Computed values

[r2SCAN] BaBi6O20P4 (#2): P 3p electron count per atom (filled states) = 1.0, normalized first moment of the occupied P 3p projected density of states about the VBM = -4.88 eV, O 2p electron count per atom (filled states) = 5.0, normalized first moment of the occupied O 2p projected density of states about the VBM = -2.57 eV
[r2SCAN] RbBeAmF6 (P21/m): electron density-of-states effective mass = 34 m_0, conduction band effective density of states N_c at 300 K = 5e+21 cm⁻³, gap to the next-higher conduction band in the same spin channel = 2.63 eV, m_dh* = 49 m_0, effective density of states in the valence band at 300 K = 8.7e+21 cm⁻³, ΔE to next VB (same spin) = 0.02 eV